Calculated properties

transition-state theory on r2SCAN+rVV10 gives the reaction O-H* + Ru(acac)2(CO)2 → O-Ru(acac)(CO)2* + Hacac (Ru(acac)2(CO)2 = bis(acetylacetonato)dicarbonylruthenium) on amorphous Ta2O5 with 4.7 OH per nm² (1.27 nm² cell, gas at 10 Pa) (remark: this method missed its lab check on sticking probabilities; crowded by its periodic images; one patch of a glass that a learned potential made; the saddle may be that of another motion; the slab has a lower form) a common logarithm of the net per-site reaction rate in s⁻¹ at 150 °C, competition from other reactions ignored of -3.2, a common logarithm of the net per-site reaction rate in s⁻¹ at 250 °C, competition from other reactions ignored of -1.5, a common logarithm of the net per-site reaction rate in s⁻¹ at 350 °C, competition from other reactions ignored of -1.9 and a common logarithm of the net per-site reaction rate in s⁻¹ at 450 °C, competition from other reactions ignored of -2.1.

transition-state theory on ωB97M-V//r2SCAN+rVV10 predicts that the reaction [C2H5S]* + Hf(NMe2)4 → NMe2* + [C2H5S]Hf(NMe2)3 (Hf(NMe2)4 = tetrakis(dimethylamido)hafnium) at a full inhibitor layer of ethanethiol (bound by EtSH + OH* → C2H5S* + H2O; 3.3 per nm²), less one molecule per cell, on a-HfO2 with a surface OH coverage of 6.7 per nm² (1.19 nm² supercell, gas pressure 10 Pa) (remark: not checked against measurements; an unconfirmed saddle; in the adsorbed product the ligand only bridges to the surface; one patch of a glass that a learned potential made; the separated products may be too high; with estimated vibrations) has a common logarithm of the net per-site reaction rate in s⁻¹ at 150 °C, competition from other reactions ignored of -1.8, a common logarithm of the net per-site reaction rate in s⁻¹ at 250 °C, competition from other reactions ignored of -2.8 and a common logarithm of the net per-site reaction rate in s⁻¹ at 350 °C, competition from other reactions ignored of -3.5.

transition-state theory on rev-vdW-DF2//r2SCAN+rVV10 gives the reaction O-H* + Hf(MeCp)2Me(OMe) → O-Hf(MeCp)2Me* + MeOH (Hf(MeCp)2Me(OMe) = methoxo(methyl)bis(methylcyclopentadienyl)hafnium) at a full inhibitor layer of butylphosphonic acid (bound by BuPO3H2 + OH* → PC4H10O3* + H2O; 3.4 per nm²) on a-SiO2 with a surface OH coverage of 4.1 per nm² (1.45 nm² supercell, gas pressure 10 Pa) (remark: not checked against measurements; a higher saddle may lie on the way; a spectator ligand has slipped on or left its metal; an unconfirmed saddle; one patch of a glass that a learned potential made; the separated products may be too high; the slab has a lower form; with estimated vibrations) a common logarithm of the net per-site reaction rate in s⁻¹ at 150 °C, competition from other reactions ignored of -37.1, a common logarithm of the net per-site reaction rate in s⁻¹ at 250 °C, competition from other reactions ignored of -30.9 and a common logarithm of the net per-site reaction rate in s⁻¹ at 350 °C, competition from other reactions ignored of -26.7.

transition-state theory on rev-vdW-DF2//r2SCAN+rVV10 predicts that the reaction RuCpEt(CO)2 → Ru(C5H5)Et(CO)* + CO* (RuCpEt(CO)2 = dicarbonyl(cyclopentadienyl)(ethyl)ruthenium) at a full inhibitor layer of butanethiol (bound by BuSH → C4H9S* + ½ H2; 5.7 per nm²), less one molecule per cell, on bare Ru(0001) (1.57 nm² cell, gas at 10 Pa) (remark: not checked against measurements; from a constrained structure, not a true saddle; the inhibitors move aside, over an unknown barrier; the product can fall back, so it assumes a further step that takes 1 s; the top may be a constrained point on the way into the layer; with estimated vibrations) has a common logarithm of the net per-site reaction rate in s⁻¹ at 150 °C, competition from other reactions ignored of -15.7, a common logarithm of the net per-site reaction rate in s⁻¹ at 250 °C, competition from other reactions ignored of -13.2 and a common logarithm of the net per-site reaction rate in s⁻¹ at 350 °C, competition from other reactions ignored of -12.3.

transition-state theory on rev-vdW-DF2//r2SCAN+rVV10 predicts that the reaction MoCl5 → MoCl4* + Cl* at a full inhibitor layer of pyrrole (bound by pyrrole → C4H4N* + ½ H2; 3.9 per nm²), less one molecule per cell, on clean TiN(100) surface (1.78 nm² supercell, gas pressure 10 Pa) (remark: not checked against measurements; from a constrained structure, not a true saddle; the inhibitors move aside, over an unknown barrier; the product can fall back, so it assumes a further step that takes 1 s; with estimated vibrations) has a common logarithm of the net per-site reaction rate in s⁻¹ at 250 °C, competition from other reactions ignored of 4.1, a common logarithm of the net per-site reaction rate in s⁻¹ at 400 °C, competition from other reactions ignored of 3.9 and a common logarithm of the net per-site reaction rate in s⁻¹ at 550 °C, competition from other reactions ignored of 1.1.

transition-state theory on optB88-vdW//r2SCAN+rVV10 predicts that the reaction [C2H3O2]* + Ru(EtCp)(NC4H4) → EtCp* + [C2H3O2]Ru(NC4H4) (Ru(EtCp)(NC4H4) = (ethylcyclopentadienyl)(pyrrolyl)ruthenium) at a full inhibitor layer of acetic acid (bound by AcOH + NH2* → C2H3O2* + NH3; 4.3 per nm²), less one molecule per cell, on NH2/NH-terminated amorphous Si3N4 (4.3 NH2/nm², 4.3 NH/nm²) (1.16 nm² supercell, gas pressure 10 Pa) (remark: not checked against measurements; from a constrained structure, not a true saddle; its edge-sharing tetrahedra may be unusually reactive; one patch of a glass that a learned potential made; the final products' energy is unknown; the slab has a lower form; with estimated vibrations) has a common logarithm of the net per-site reaction rate in s⁻¹ at 150 °C, competition from other reactions ignored of -48.7, a common logarithm of the net per-site reaction rate in s⁻¹ at 250 °C, competition from other reactions ignored of -39.6 and a common logarithm of the net per-site reaction rate in s⁻¹ at 350 °C, competition from other reactions ignored of -33.5.

transition-state theory on HSE06-D3(BJ)//r2SCAN+rVV10 predicts that the reaction O-H* + ZnEt2 → O-ZnEt* + C2H6 (ZnEt2 = diethylzinc) on a-Al2O3 with a surface OH coverage of 7.2 per nm² (1.11 nm² supercell, gas pressure 10 Pa) (remark: r2SCAN+rVV10 missed its lab check on sticking probabilities; one patch of a glass that a learned potential made; the slab has a lower form) has a common logarithm of the net per-site reaction rate in s⁻¹ at 150 °C, competition from other reactions ignored of 4.4, a common logarithm of the net per-site reaction rate in s⁻¹ at 250 °C, competition from other reactions ignored of 4.3, a common logarithm of the net per-site reaction rate in s⁻¹ at 350 °C, competition from other reactions ignored of 3.9 and a common logarithm of the net per-site reaction rate in s⁻¹ at 450 °C, competition from other reactions ignored of 3.4.

transition-state theory on optB88-vdW//r2SCAN+rVV10 predicts that the reaction O-H* + RuO4 → O* and (RuO4·H)* on Cu2O(100) with 5.6 bridging OH per nm² (a model of copper's native oxide) (1.43 nm² cell, gas at 10 Pa) (remark: r2SCAN+rVV10 missed its lab check on sticking probabilities; an electron probably moves on adsorption; its electronic state is in doubt; the product can fall back, so it assumes a further step that takes 1 s) has a common logarithm of the net per-site reaction rate in s⁻¹ at 150 °C, competition from other reactions ignored of -8.6, a common logarithm of the net per-site reaction rate in s⁻¹ at 250 °C, competition from other reactions ignored of -7.1, a common logarithm of the net per-site reaction rate in s⁻¹ at 350 °C, competition from other reactions ignored of -6.2 and a common logarithm of the net per-site reaction rate in s⁻¹ at 450 °C, competition from other reactions ignored of -6.2.

transition-state theory on r2SCAN+rVV10 gives the reaction [O]* + Mo(CO)6 → [O]Mo(CO)5* + CO at a full inhibitor layer of pivalic acid (bound by tBuCOOH → C5H9O* + O* + ½ H2; 2.6 per nm²) on bare molybdenum(110) (1.54 nm² supercell, gas pressure 10 Pa) (remark: not checked against measurements; no saddle was found; the product can fall back, so it assumes a further step that takes 1 s; the products lie above the transition state; with estimated vibrations) a common logarithm of the net per-site reaction rate in s⁻¹ at 150 °C, competition from other reactions ignored of -20.9, a common logarithm of the net per-site reaction rate in s⁻¹ at 250 °C, competition from other reactions ignored of -16.9 and a common logarithm of the net per-site reaction rate in s⁻¹ at 350 °C, competition from other reactions ignored of -13.8.

transition-state theory on optB88-vdW//r2SCAN+rVV10 predicts that the reaction Ta(NMe2)5 → Ta(NMe2)4* + NMe2* (Ta(NMe2)5 = pentakis(dimethylamido)tantalum) at a full inhibitor layer of (dimethylamino)trimethylsilane (bound by SiMe3(NMe2) → SiC5H14N* + ½ H2; 2.0 per nm²) on bare tungsten(110) (1.48 nm² supercell, gas pressure 10 Pa) (remark: not checked against measurements; a product has no bond to the surface, and might desorb; the inhibitors move aside, over an unknown barrier; with estimated vibrations) has a common logarithm of the net per-site reaction rate in s⁻¹ at 150 °C, competition from other reactions ignored of -29.4, a common logarithm of the net per-site reaction rate in s⁻¹ at 250 °C, competition from other reactions ignored of -25.0 and a common logarithm of the net per-site reaction rate in s⁻¹ at 350 °C, competition from other reactions ignored of -22.0.